Calculated properties

Crystal & Symmetry & Case & Functional & Remark & Result \\
\hline
CaAg$_{4}$Al$_{6}$ & P-6m2 & Pd$_{\mathrm{Ag}}$ (9-fold site), 1/12 substitution & vdW-DF2 & - & DOS near E$_{F}$ (about ±0.4 eV) 0.339 states/eV per atom \\
Mg$_{5}$Sc$_{3}$ & Cmmm & - & DFT (LDA) & - & DOS near E$_{F}$ (about ±0.4 eV) 0.922 states/eV per atom \\
Mg$_{14}$InSn & P4/mmm & Mg$_{\mathrm{i}}$ (q = 0), simulation box of 32 atoms & DFT-HSE06 & - & DOS near E$_{F}$ (about ±0.4 eV) 0.351 states/eV per atom \\
Pt11In5 & P2/m & neutral Pt vacancy (site 6 of 7), 32-atom cell & WC & - & DOS near E$_{F}$ (about ±0.4 eV) 0.448 states/eV per atom \\
MgLaGa$_{2}$Al & I-4m2 & V$_{\mathrm{Ga}}$ (q = 0), simulation box of 25 atoms & DFT-HSE06 & - & DOS near E$_{F}$ (about ±0.4 eV) 0.279 states/eV per atom \\
HfTi5N5 & C2/m & W substituting for Hf, 1 in 4 & GAM & - & DOS near E$_{F}$ (about ±0.4 eV) 0.490 states/eV per atom \\
Ni$_{5}$Ga$_{6}$ & Immm & - & DFT-PBEsol & - & DOS near E$_{F}$ (about ±0.4 eV) 0.419 states/eV per atom; isotropic shear modulus μ (Hill approximation) 59.06 GPa; isotropic Young's modulus in the Voigt–Reuss–Hill (VRH) scheme 157.6 GPa; ν$_{H}$ 0.334; longitudinal sound velocity v$_{l}$ (polycrystalline) 5.258 km s⁻¹; isotropic aggregate V$_{S}$ 2.625 km s⁻¹ \\
Cu2Sb-type MnAlGe & - & As$_{\mathrm{Ge}}$, 1/8 substitution & DFT (LDA) & - & DOS near E$_{F}$ (about ±0.4 eV) 0.645 states/eV per atom; spin polarisation near the Fermi level -46.79 %; cell spin magnetic moment 12.39 μB; maximum local spin moment 1.517 μB \\
Hf$_{5}$Ir$_{3}$ & P6$_{3}$/mcm & Ti$_{\mathrm{Hf}}$ (8-fold site), 1/20 substitution & DFT-r2SCAN & - & DOS near E$_{F}$ (about ±0.4 eV) 0.841 states/eV per atom \\
La3Zn2Sn2 & Immm & neutral Sn interstitial, 35-atom cell & DFT-r2SCAN & doubtful: a label or description may not fit the structure that was computed & DOS near E$_{F}$ (about ±0.4 eV) 0.675 states/eV per atom \\
BaCaCuBiO5 & P4mm & - & DFT-HSE06 & - & DOS near E$_{F}$ (about ±0.4 eV) 0.095 states/eV per atom; spin polarisation near the Fermi level -36.11 %; maximum local spin moment 0.718 μB \\
Pt$_{2}$In$_{3}$ & P-3m1 & Zr$_{\mathrm{In}}$ (6-fold site), 1/18 substitution & DFT-PBEsol & - & DOS near E$_{F}$ (about ±0.4 eV) 0.287 states/eV per atom \\
2H-AgNiO$_{2}$ & P6$_{3}$/mmc & F$_{\mathrm{i}}$ (q = 0), simulation box of 32 atoms & DFT-PBEsol & - & DOS near E$_{F}$ (about ±0.4 eV) 0.426 states/eV per atom; spin polarisation near the Fermi level 29.60 %; cell spin magnetic moment 5.652 μB; maximum local spin moment 1.014 μB \\
Ca4Pt3 & R-3m & neutral Ca vacancy (5-fold site), 28-atom cell & r2SCAN+SOC & - & DOS near E$_{F}$ (about ±0.4 eV) 0.334 states/eV per atom \\
SrRh$_{2}$SiGe & I4mm & - & AM05 & - & DOS near E$_{F}$ (about ±0.4 eV) 0.367 states/eV per atom \\
Heusler MnCo$_{2}$Si & - & Pd$_{\mathrm{Co}}$, 1/16 substitution & DFT-HSE06 & - & DOS near E$_{F}$ (about ±0.4 eV) 0.252 states/eV per atom; spin polarisation near the Fermi level 26.14 %; cell spin magnetic moment 41.33 μB; maximum local spin moment 3.539 μB \\
CaMg8Cu4 & C2/m & - & DFT-r2SCAN & - & DOS near E$_{F}$ (about ±0.4 eV) 0.411 states/eV per atom \\
LaCuO3 & R-3c & - & OFR2 & - & DOS near E$_{F}$ (about ±0.4 eV) 0.250 states/eV per atom \\
In$_{4}$GaAlSb$_{6}$ & C2 & Tl$_{\mathrm{In}}$ (site 1 of 4), 1/12 substitution & DFT (LDA) & doubtful: the cells may differ in a second way, such as a distortion that only some of them made, so their differences needn't come from the stated change & DOS near E$_{F}$ (about ±0.4 eV) 0.413 states/eV per atom \\
Nb$_{3}$Pd$_{2}$ & I4/mmm & B$_{\mathrm{i}}$ (q = 0), simulation box of 25 atoms & DFT-HSE06 & - & DOS near E$_{F}$ (about ±0.4 eV) 0.557 states/eV per atom \\
NaTi$_{7}$Al$_{4}$N$_{4}$ & Aem2 & widely separated impurity pair & DFT-PBEsol & - & DOS near E$_{F}$ (about ±0.4 eV) 0.414 states/eV per atom \\
HfFe$_{2}$Al & P4/mmm & Hf$_{\mathrm{Al}}$ (q = 0), simulation box of 32 atoms & DFT-PBEsol & - & DOS near E$_{F}$ (about ±0.4 eV) 1.046 states/eV per atom; spin polarisation near the Fermi level -28.19 %; maximum local spin moment 0.340 μB \\
Pt$_{9}$CuSn$_{2}$ & P4/mmm & Ir$_{\mathrm{Pt}}$ (site 4 of 4), 1/18 substitution & HSEsol & - & DOS near E$_{F}$ (about ±0.4 eV) 0.508 states/eV per atom \\
PtTe & R-3m & As$_{\mathrm{Te}}$, 1/14 substitution & optB88-vdW & - & DOS near E$_{F}$ (about ±0.4 eV) 0.463 states/eV per atom \\